Compound & Space group & Case & Functional & Remark & Result \\
\hline
Hf$_{2}$NiGe$_{2}$(010) slab & C2/m, No. 12 & thickness t = 7.8 Å & r²SCAN & - & work function φ 4.39 eV \\
K$_{2}$Ca$_{2}$SbBi & P4mm, No. 99 & neutral antisite antimony on the bismuth sublattice (Sb$_\text{Bi}$), 24-atom simulation cell & PBEsol & - & calculated largest energy gap near the Fermi level 1.302 eV; calculated E$_{LUMO}$ − E$_{HOMO}$ 1.302 eV \\
TaRh & P4/mmm & (101) surface, 13.7 Å film & HISS+SOC & - & work function φ 4.61 eV \\
V$_{5}$Sn & Cmmm, No. 65 & - & PBEsol & - & mean density of states in a window of roughly ±0.2 eV centred on E$_{F}$ 0.921 states/eV per atom; Voigt–Reuss–Hill shear modulus 74.50 GPa; Hill Young's modulus E$_{H}$ 196.7 GPa; ν$_{H}$ 0.320; longitudinal wave velocity of the polycrystalline aggregate 6.203 km s⁻¹; shear sound speed (polycrystalline) 3.192 km s⁻¹ \\
La$_{2}$AsSe & P4/mmm, No. 123 & - & OFR2 & - & mean density of states in a window of roughly ±0.2 eV centred on E$_{F}$ 0.406 states/eV per atom; mean carrier speed at the Fermi energy 6.265 10⁵ m/s \\
C15 YbRh$_{2}$ & - & neutral ytterbium vacancy (V$_\text{Yb}$), 24-atom simulation cell & r²SCAN & doubtful; 4f moments left out & net spin magnetic moment per cell 2.934 μ_B \\
YAgAl(11-20) slab & P-6m2, No. 187 & thickness t = 11.4 Å & HSE12s & doubtful: it includes the strain energy of another functional's geometry & surface energy 1.28 J m-2 \\
CoPtPdNi(100) slab & I-4m2, No. 119 & thickness t = 3.8 Å & PBEsol+DMFT & - & maximum long-time d-shell magnetic moment in the paramagnetic phase 1.803 μ_B; max. d-shell μ$_{inst}$ 1.983 μ_B \\
Ca$_{5}$Ir$_{3}$O$_{12}$ & P-62m, No. 189 & gallium substituting for calcium (Ga$_\text{Ca}$) (6-fold site), site fraction 1/10 & HSE06 & - & mean density of states in a window of roughly ±0.4 eV centred on E$_{F}$ 0.275 states/eV per atom \\
La$_{2}$PTe & R-3m, No. 166 & - & vdW-DF3-opt2 & - & mean density of states in a window of roughly ±0.4 eV centred on E$_{F}$ 0.409 states/eV per atom \\
V$_{6}$Mo$_{2}$Mn(010) slab & C2/m, No. 12 & thickness t = 8.5 Å & r²SCAN & - & work function φ 4.87 eV \\
Y$_{2}$MnNi$_{3}$Ga$_{4}$ & P-4m2, No. 115 & neutral gallium vacancy (V$_\text{Ga}$) (site 2 of 3), 30-atom supercell, referenced to the pure elements & LDA & doubtful: it includes the strain energy of another functional's geometry & ΔE$_{f}$ 2.53 eV \\
TeSe$_{2}$ & - & neutral selenium vacancy (V$_\text{Se}$) in a sheet, 36-atom simulation cell & HSE06 & doubtful: the cells may differ in a second way, such as a distortion that only some of them made, so their differences needn't come from the stated change & calculated largest energy gap near the Fermi level 1.270 eV; calculated E$_{LUMO}$ − E$_{HOMO}$ 1.270 eV \\
BaIn$_{2}$O$_{4}$ & Fd-3m, No. 227 & - & MS-B86bl & - & m$_{e}$* 0.32 m_e \\
YbBi$_{2}$O$_{4}$Cl & P4/mmm, No. 123 & neutral chlorine interstitial (Cl$_\text{i}$), 32-atom simulation cell & r²SCAN & doubtful: the average over energy may be far from the value at the Fermi level itself, and can even change the other way & mean density of states in a window of roughly ±0.4 eV centred on E$_{F}$ 0.364 states/eV per atom \\
HfVSnS$_{6}$ & Cm, No. 8 & - & N12 & - & net magnetic moment μ 0.11 Bohr magnetons per atom \\
anti-ReO3 Cu$_{3}$N & - & vanadium substituting for copper, site fraction 1/24 & HSEsol & doubtful: the moment doesn't fit the electron count, so bands are partly filled on this k-mesh & calculated E$_{LUMO}$ − E$_{HOMO}$ 0.000 eV; net spin magnetic moment per cell 2.5 μ_B; maximum local spin moment 2.091 μ_B \\
Ni3In2Se2 & R-3m & N substituting for Se, 1 in 8 & PBEsol & - & mean density of states in a window of roughly ±0.4 eV centred on E$_{F}$ 0.485 states/eV per atom \\
Hf$_{2}$CSb(11-20) slab & R-3m, No. 166 & thickness t = 5.1 Å & rev-vdW-DF2 & doubtful: it includes the strain energy of another functional's geometry & surface energy 2.01 J m-2 \\
Fe$_{3}$Ge & Pm-3m, No. 221 & lithium substituting for iron (Li$_\text{Fe}$), site fraction 1/24 & PBEsol & - & a-axis length 3.581 Å; mean dopant-site bond length (CN = 12) 2.535 Å; atomic volume change ΔΩ/Ω$_{0}$ -0.225 % \\
HgZnO2 & I-42d & (110) surface, 8.8 Å film & vdW-DF3-opt1 & - & electron affinity (EA) 5.18 eV \\
TaMo$_{4}$CN$_{4}$ & P3m1, No. 156 & neutral antisite tantalum on the molybdenum sublattice (Ta$_\text{Mo}$) (site 1 of 4), 40-atom simulation cell & HSE06 & - & mean density of states in a window of roughly ±0.4 eV centred on E$_{F}$ 0.319 states/eV per atom \\
YAlSi & I41md & (110) surface, 5.7 Å film & PET-MAD-S 1.6 (machine-learned potential) & - & surface energy 1.15 J m-2 \\
SrO$_{2}$(010) slab & C2/c, No. 15 & thickness t = 7.6 Å & HSE06 & - & calculated band gap E$_{g}$ 3.47 eV \\